Compound & Space group & Case & Theory & Remark & Result \\
\hline
MoO₂Cl₂* + AlH₂* → AlH₂Cl* + MoO₂Cl* on Mo(110) & - & - & optB88-vdW//rev-vdW-DF2 & the same calculation in rev-vdW-DF2 missed its lab check; close to its periodic image, so may depend on the cell's size; only an estimate, as no saddle converged & activation barrier from the separately adsorbed reactants 0.52 eV \\
amorphous form of InGaZnO₄ & - & O atom (bonded to 2 In and 1 Ga; to 2 In and 2 Ga without the defect; 2.08 Å from the defect) at an O vacancy (charge +2; the missing O was bonded to 2 In and 1 Ga; nearest metals Ga at 2.1 Å, In at 2.5 Å, In at 2.5 Å, Ga at 2.6 Å and Ga at 3.3 Å) & DFT (r2SCAN) & not checked against measurements; a learned potential made the glass; without the cell's charged background, about 0.2 eV higher per unit of positive charge; with the core hole its sign may differ & initial-state O 1s binding-energy shift (relative to its element's mean in the defect-free film) 0.35 eV; initial-state O 1s binding-energy shift (relative to the same atom without the defect) 0.16 eV \\
amorphous Si₃N₄ with surface densities of 4.3 NH₂ and 4.3 NH per nm² & - & reaction N-H* + SiMe3(NHSiMe3) → N-SiMe3* + SiMe3(NH2) (SiMe3(NHSiMe3) = hexamethyldisilazane), 1.16 nm² cell, gas at 10 Pa & transition-state theory on HSE06-D3(BJ)//r²SCAN+rVV10 & r2SCAN+rVV10 missed its lab check on sticking probabilities; its edge-sharing tetrahedra may be unusually reactive; one patch of a glass that a learned potential made; the slab has a lower form & Arrhenius activation energy of the reaction from the adsorbed state (250 °C) 1.63 eV; log10 of the rate constant of the reaction from the adsorbed state in s⁻¹ (250 °C) -3.6; log10 of the reverse rate constant in s⁻¹ (250 °C) -6.0; log10 of the reaction probability per collision (250 °C) -13.5 \\
Sc substituting for Al at the Σ3 (112)[1-10] symmetric tilt grain boundary in L12 Al3Sc & - & one antisite atom per 1.64 nm² & RPBE & not checked against measurements; the cut leaves faces that lie above the crystal's plain ones & Rice-Wang change in the work of separation per antisite atom (negative if embrittling) (antisite atom left where the cleavage finds it) 1.09 eV \\
oxygen-deficient wurtzite Zn₀.₆₇Mg₀.₃₃O (2.08% of O sites vacant, no charge compensation) & - & stress-free, one quasi-random Zn32Mg16O47 cell, single domain & r²SCAN+rVV10 & this method missed its lab check & piezoelectric constant d33 14.7 pm/V; piezoelectric constant d31 -6.8 pm/V; piezoelectric constant d15 -10.4 pm/V; piezoelectric constant d33,f of a clamped film (along c) 7.33 pm/V \\
gas-phase dissociation AlCl2(SMe)⁻ → AlCl(SMe) + Cl⁻ & - & - & ωB97M-V//ωB97X-D3(BJ) & not checked against measurements & dissociation energy at 0 K 2.44 eV \\
bare m-HfO₂(1̄11) surface & - & reaction Hf* + SiF4(g) → [1 Si in Hf's place]* + HfF4(g) at a top Hf atom (originally bonded to 6 O), 1.31 nm² cell & HSE06-D3(BJ)//r²SCAN+rVV10 & not checked against measurements & reaction energy of the conversion 2.58 eV \\
pyrrole adsorbed on dried amorphous SiO2, with strained, exposed Si and 1.4 free OH per nm² & - & coverage 0.69 per nm², intact & RPBE-D3//r²SCAN+rVV10 & the same calculation in r2SCAN+rVV10 missed its lab check; one small patch, and a learned potential made the glass; the surface is metastable, as it has a lower form & adsorption energy (negative if bound) -0.84 eV \\
As₂Se₃ & C2/m, No. 12 & substitutional O on the Se site, on the 4i site with 3 As neighbours at a mean 2.64 Å & DD-RSH-CAM & a lower state may be missing; a charge may not be stable; this method missed its lab check & transition level above valence band (0/-2) 0.67 eV; transition level below conduction band (0/-2) 0.27 eV \\
aqueous-phase H₂CO₃ & - & singlet, protonated at O ×2; ligand, in any protonation state: carbonate & ωB97M-V/SMD//B3LYP-D4 with no outer waters & - & HOMO energy -11.408 eV; LUMO energy (may be a diffuse state) 0.817 eV; continuum solvation energy -45.3 kJ/mol; dipole moment 4.69 D \\
the reaction NH* + O* → OH* + N* on Si-terminated MnP-type RhSi(011) (axes b < a < c) & - & - & harmonic transition-state theory on rev-vdW-DF2 & this method missed its lab check on barriers; a lower minimum lies just before the saddle & log10 of the forward rate constant in s⁻¹ (200 °C, per site at unit coverages) 13.0; log10 of the forward rate constant in s⁻¹ (300 °C, per site at unit coverages) 13.1; log10 of the forward rate constant in s⁻¹ (400 °C, per site at unit coverages) 13.1 \\
gaseous Rh(OAc)3⁻ & - & doublet, anion of: tris(acetato)rhodium & ωB97X-D3(BJ) & - & zero-point energy 4.198 eV \\
non-crystalline In–Ga–Zn oxide with [In]:[Ga]:[Zn] = 1:3:2 & - & O atom (neighbours Zn at 1.98 Å (which has 4 O), Ga at 2.04 Å (5 O), In at 2.20 Å (5 O), Zn at 2.20 Å (5 O); 2.57 Å from the defect) at interstitial H (charge -1; as H on metal; nearest metals Zn at 1.8 Å, In at 1.8 Å, Ga at 2.6 Å, Zn at 2.9 Å and Zn at 3.0 Å) & LAK on r²SCAN geometries & such values missed their lab check; a learned potential made the glass; usually not the lowest form at this charge & quadrupole coupling C_Q of ¹⁷O -2.03 MHz; field-gradient asymmetry η 0.78 \\
t-ZrO₂:Y (P42/nmc) with 6.25% Y on the cation sublattice and 1.56% charge-compensating V_O on the O sublattice & - & clamped to the polar phase's (111) plane at -3% biaxial strain, in its own lowest orientation, one quasi-random Zr30Y2O63 cell & DFT (PBEsol) & the same calculation in r2SCAN+rVV10 missed its lab check; the tetragonal cell is distorted, and is tetragonal only on average & mean static permittivity (at fixed strain) 27.8; static permittivity normal to the film (at fixed strain, with its fourfold axis at about 55° to the film's normal) 29.8; lowest principal static permittivity (at fixed strain) 19.2; middle principal static permittivity (at fixed strain) 30.1; highest principal static permittivity (at fixed strain) 34.3 \\
non-crystalline In–Ga–Zn oxide with [In]:[Ga]:[Zn] = 4:1:1 & - & O atom (bonded to 4 In at 2.13 to 2.27 Å), defect-free, quenched sample 1 & DFT (r2SCAN) & such values missed their lab check; a learned potential made the glass & quadrupole coupling C_Q of ¹⁷O -2.09 MHz; field-gradient asymmetry η 0.09 \\
interfacial Ti at coincident Mo(001)/TiN(001) & - & one solute atom per 0.79 nm², matched at 8:9 surface cells, rotated by 45°, TiN strained by -0.7% and -0.7% & DFT (r2SCAN) & not checked against measurements; an idealized interface, with no sites tried inside the TiN & free-surface segregation energy from a substitutional site in bulk Mo (negative if bound) (solute on the TiN fracture surface) 3.18 eV \\
perovskite-phase SrTiO₃ & - & (001) film clamped to the lattice of SrIrO3, space group Ima2 & DFT (PBEsol) & not checked against measurements & lowest zone-center optical phonon (20-atom cell, no LO-TO splitting) 31 cm-1; highest zone-center optical phonon (20-atom cell, no LO-TO splitting) 815 cm-1 \\
bare Cu(111) & - & reaction Ru(tmm)(CO)3 → Ru(tmm)(CO)2* + CO* (Ru(tmm)(CO)3 = tricarbonyl(trimethylenemethane)ruthenium) at a full inhibitor layer of acetylacetone (enol) (bound by Hacac → C5H7O2* + ½ H2; 2.7 per nm²), less one molecule per cell,, 1.48 nm² cell, gas at 10 Pa & transition-state theory on rev-vdW-DF2//r²SCAN+rVV10 & not checked against measurements; an unconfirmed saddle; the inhibitors move aside, over an unknown barrier; the product can fall back, so it assumes a further step that takes 1 s; with estimated vibrations & log10 of the net rate per site in s⁻¹, ignoring competing reactions (150 °C) -2.8; log10 of the net rate per site in s⁻¹, ignoring competing reactions (250 °C) -4.8; log10 of the net rate per site in s⁻¹, ignoring competing reactions (350 °C) -6.1 \\
amorphous Ga2O3 & - & Ga atom (bonded to 4 O; 3.61 Å from the defect) at an O vacancy (charge 0; the missing O was bonded to 3 Ga; nearest metals Ga at 1.6 Å, Ga at 1.6 Å, Ga at 1.9 Å, Ga at 3.4 Å and Ga at 3.5 Å) & LAK on r²SCAN geometries & such values missed their lab check; a learned potential made the glass & quadrupole coupling C_Q of ⁷¹Ga 19.8 MHz \\
lone potassium adatom on suspended monolayer graphene with a subnanometre one-ring pore (six C atoms removed) whose 6 edge atoms are each capped by one hydrogen atom & - & where it lands, in a periodic sheet of 72 atoms & r²SCAN+rVV10 & - & work function (on the atom's side) 2.33 eV \\
4H-SiC & - & complex formed by substitutional O on the C site and substitutional B on the C site, 4H polytype, charge 0, spin 1/2, on the hexagonal site of C and the quasi-cubic site of C, about Cs symmetry, nucleus: O with 3 Si at 1.81 to 1.88 Å, part of the defect, 2.63 Å from the atom with the most spin & hybrid DFT (HSE06) & - & net p spin on the atom (in its PAW sphere) 0.046 electrons \\
ZnTe & F4̄3m, No. 216 & substitutional Ca solute on the Zn site at a coherent (111) twin boundary, a rotation twin, charge 0 & DFT (r2SCAN) & not checked against measurements & segregation energy (on the site nearest the fault plane, negative if bound) -0.035 eV; segregation energy (on the lowest site near the fault, negative if bound) -0.064 eV; change in the fault energy per 1% of sites (estimated for a dilute random solution) -0.6 mJ/m² \\
the gas-phase dissociative electron attachment e⁻ + Mo(O2CH)2 → Mo(O2CH) + O2CH⁻ & - & - & PBE0-D3(BJ)//ωB97X-D3(BJ) & not checked against measurements & thermochemical threshold energy at 0 K 1.92 eV \\
gaseous ScCl2(NHMe) & - & name: dichloro(methylamido)scandium & binary-encounter-Bethe (BEB) theory on Hartree-Fock orbitals with an ωB97M-V threshold & not checked against measurements; Hartree-Fock's electronic state may differ from DFT's & electron-impact ionization rate coefficient (Maxwellian electrons, kT = 2 eV) 3.1e-16 m³/s; electron-impact ionization rate coefficient (Maxwellian electrons, kT = 3 eV) 2.8e-15 m³/s; electron-impact ionization rate coefficient (Maxwellian electrons, kT = 5 eV) 1.9e-14 m³/s; electron-impact ionization rate coefficient (Maxwellian electrons, kT = 10 eV) 1e-13 m³/s \\